{"compound": "CHCHCH_ads on rhodium (211)", "method": "rev-vdW-DF2", "shortest C–Rh bond length between adsorbate and surface [Å]": 2.03, "C–H bond distance in the adsorbate [Å]": 1.10, "C–C bond distance in the adsorbate [Å]": 1.43}